DFT results

Fe_3/AlN(10$\bar{1}$0) (clean surface) (most stable cluster geometry obtained, surface reaction not included) was studied in GGA-PBEsol (remark: the same calculation in r2SCAN+rVV10 missed its lab check), where its binding energy per atom against isolated adatoms (positive if bound) equals 0.85 eV, its energy to detach one atom as an isolated adatom equals 1.03 eV, its energy per atom relative to the bulk metal equals 1.85 eV and its binding energy per atom against free atoms (positive if bound) equals 3.81 eV.
Within HSE06+D3(BJ)//r²SCAN+rVV10, a cluster of 4 Fe atoms on the clean β-Si$_3$N$_4$(0001) surface (most stable cluster geometry obtained, surface reaction not included) (remark: the same calculation in r2SCAN+rVV10 missed its lab check; the surface is metastable, as it has a lower form) is found to have a binding energy per atom against isolated adatoms (positive if bound) of -0.27 eV, a binding energy per atom against free atoms (positive if bound) of 4.09 eV and an energy to split into adsorbed clusters of 2 and 2 atoms of 0.35 eV.
Ti_2/NH-TiN(111) (full NH layer on the next N sites) (lowest-energy structure found, surface reactions included) was studied in r²SCAN+rVV10 (remark: this method missed its lab check; it reacts with the surface, and a lower structure may well be missing; an idealized termination), where its binding energy per atom against isolated adatoms (positive if bound) equals -0.06 eV and its energy per atom relative to the bulk metal equals -0.90 eV.
Within GGA-PBEsol, Ta_2 cluster on monolayer MoTe$_2$ (most stable cluster geometry obtained, surface reaction not included) (remark: the same calculation in r2SCAN+rVV10 missed its lab check; rests on an intact structure that is metastable against reacting with the surface; a cluster changed between flat and heaped in this method; the heaped form may be barely stable, or a saddle) is found to have a binding energy per atom against isolated adatoms (positive if bound) of 1.55 eV and an energy to detach one atom as an isolated adatom of 3.10 eV.